First-principles data

Calculations on Ta2IrAl5 [C2/m] (+3.6% uniaxial deformation along [010]) with LDA yield a density of states N(E) averaged over approximately E_F ± 0.2 eV of 0.559 states/eV per atom.